Simulation summary

formula  symmetry  system  method  surface energy [J/m2]
ordered Mg0.5Zn0.5O  Pmc21  (010) surface plane, 11.2 Å slab  DFT-r2SCAN  1.44
MgSnO2  Ama2  (100) surface plane, 14.5 Å slab  r2SCAN+rVV10  0.81